First-principles data

Calculations on a (110)-oriented Ca4Mg surface (space group I4/m) (film thickness 13.6 Å) with DFT-r2SCAN yield a specific surface energy of 0.54 J m-2.